DFT results

When tetragonal MgCdZn₂Se₄ (I4̄, No. 82) is calculated with HSE06, the E_f is -1.0 eV atom⁻¹.
We ran r2SCAN on the (221) cubic TiTaRe₂ surface (Fm3̄m, No. 225) and found that its surface energy γ is 3.5 J m-2.
When tetragonal Cu₄Zn₃Ga₂ (P4/mmm, No. 123) is calculated with r2SCAN+rVV10, the mean atomic volume is 13 Å^3/atom.
We ran HSE06 on Pb2LuTaO6 (I4/m) and found that its E_f is -2.4 eV atom⁻¹.